First-principles data

cubic ScZrZn<sub>2</sub> (space group Fm-3m)
functional: GGA-PBEsol
bulk modulus: 100 GPa

ScRuCoIn (space group F-43m)
functional: PET-OMat-S (machine-learned potential)
bulk modulus: 137 GPa

monoclinic Ag<sub>5</sub>InO<sub>4</sub> (space group P2/m)
functional: SevenNet-l3i5 (machine-learned potential)
remark: doubtful: it relaxed to a cell whose proportions differ from the given one's by over 8%
bulk modulus: 95 GPa

trigonal CsGeSbCl<sub>6</sub> (space group P312)
functional: PET-OMAD-S (machine-learned potential)
bulk modulus: 13 GPa

orthorhombic SrLaPt<sub>2</sub>Ge<sub>6</sub> (space group Amm2)
functional: GGA-PBEsol
bulk modulus: 99 GPa

orthorhombic Zr<sub>2</sub>AuAg (space group Cmmm)
functional: PET-OMat-S (machine-learned potential)
bulk modulus: 100 GPa

In2GaAsSb2 (space group P3m1)
functional: GGA-PBEsol
bulk modulus: 49 GPa

cubic SrPdZn<sub>4</sub> (space group F-43m)
functional: GGA-PBEsol
bulk modulus: 82 GPa

FeRh3Al2 (space group P4/mmm)
functional: SevenNet-l3i5 (machine-learned potential)
bulk modulus: 128 GPa

monoclinic Os<sub>2</sub>S<sub>5</sub> (space group C2/m)
functional: MACE-MPA-0 (machine-learned potential)
bulk modulus: 54 GPa

TiSiO4 (space group P2/c)
functional: GGA-PBEsol
bulk modulus: 262 GPa

monoclinic AlGaSeS (space group Pm)
functional: PET-OMat-S+D3(BJ) (machine-learned potential)
bulk modulus: 32 GPa